Calculated properties

Calculations on the (101) surface of Rb4SSe (P4/mmm) (9.0 Å film) with DFT (PBEsol) yield a surface energy of 0.16 J/m2.
Calculations on Cs2K2Mg4SbAs3 (I4mm) with DFT (LDA) (remark: doubtful: it includes the strain energy of another functional's geometry) yield an energy of mixing from CsKMg2Sb2 and CsKMg2As2 in the P4mm structure of 12.55 meV/atom.
Calculations on neutral oxygen at an interstitial site (O_i) in SnGeSi6 (P3m1) (32-atom cell, from the pure elements) with DFT (r2SCAN) yield a defect formation energy of -2.90 eV.
Calculations on CsRbPdH2 (Cmcm) with hybrid DFT (HSE06) yield a density of 4.161 g/cm³, a mean distance to the nearest neighbour of 2.249 Å, a lattice constant a of 6.310 Å, a lattice constant b of 13.16 Å, a lattice constant c of 6.281 Å and a mean distance from Cs to its 5 nearest neighbours of 3.155 Å.
Calculations on a neutral Zr vacancy in ZrTi2Al5 (C2/m) (32-atom cell) with DFT (r2SCAN) yield a mean outward shift of the defect site's first shell of neighbours of -0.060 Å and a largest shift of a host atom of 0.117 Å.
With DD-PBE0, we obtain for Ga2Se2Te (I41md) a calculated widest gap near the Fermi level of 2.698 eV and a calculated gap between filled and empty levels of 2.698 eV.
Calculations on chromium incorporated on the titanium sublattice (Cr_Ti) in TiAu4 (C2/m) (1 in 6) with DFT (r2SCAN) yield a lattice constant a of 9.217 Å, a lattice constant b of 3.993 Å, a lattice constant c of 6.525 Å, a mean distance from the doped site to its 12 nearest neighbours of 2.883 Å and a change in volume per atom of 0.090 %.
With DFT (r2SCAN), we obtain for Ag4Hg2SeSI4 (Cm) an energy of formation of -0.37 eV/atom.